[HSE06] tetragonal hafnium titanium platinum antimonide (HfTi2Pt4Sb4) in I-42m, tetragonal, (101)-oriented surface, Pt termination above Sb, from the bulk band edges: ionization energy = 4.96 eV
[HSE06] C5H10ErNO8 in P21, (101) surface, ending in O (out of NO2) over 2 O (out of C2H5O2), half a plane of H, C, C2H5 (out of C2H5O2), NO (out of NO2) and 2 O, from the bulk band edges (remark: 4f levels left out): ionization energy = 8.63 eV
[HSE06] hexagonal cesium nickel iodide (CsNiI3) in P6_3/mmc, hexagonal, (10-11)-oriented surface, I (out of CsI) termination above Ni, CsI and 2 I, from the bulk band edges: ionization energy = 6.15 eV
[HSE06] cubic ordered Cd0.875Zn0.125Te(210) slab in F-43m, cubic, half a layer of Cd termination above Te, from the bulk band edges: ionization energy = 5.82 eV
[HSE06] BaSrTeSe in R3m, (10-11) surface, ending in half a plane of Te over Ba, from the bulk band edges: ionization energy = 5.19 eV
[HSE06] monoclinic Cu2Ga2Te3Se(11-1) slab in C2, monoclinic, CuGaTeSe termination above CuTe, from the bulk band edges: ionization energy = 5.21 eV
[r2SCAN] BaBi2O6 in Fddd, (111) surface, ending in O over Ba, from the bulk band edges: ionization energy = 6.90 eV
[HSE06] cubic scandium molybdenum fluoride (ScMoF6) in Fm-3m, cubic, (100)-oriented surface, half a layer of F termination above ScMoF4 and 2 F, from the bulk band edges: ionization energy = 7.87 eV
[HSE06] In2TeO6 in P321, (11-20) surface, ending in In over 4 O, from the bulk band edges: ionization energy = 7.72 eV
[r2SCAN] MnGa2Se4 in I-4, (100) surface, ending in half a plane of Se over MnGa2, from the bulk band edges: ionization energy = 6.56 eV
[HSE06] ZrF4 in P21/c, (001) surface, ending in F over F and Zr, from the bulk band edges: ionization energy = 12.82 eV
[r2SCAN] FeSi-type OsSi in P213, (111) surface, ending in Si over 3 Os, from the bulk band edges: ionization energy = 5.30 eV